[HSE] baddeleyite-type HfO2, Ba substitutional on Hf, charge -1, spin 1/2, about C1 symmetry, nucleus: Hf with 7 O at 1.98 to 2.33 Å, 2.28 Å from the atom with the most spin (remark: this charge is never the stable one; the isotropic part lacks core polarization): isotropic hyperfine coupling constant of ¹⁷⁷Hf = -20.1 MHz, dipolar ¹⁷⁷Hf hyperfine coupling constant T (A∥ = a_iso + 2T) = -0.63 MHz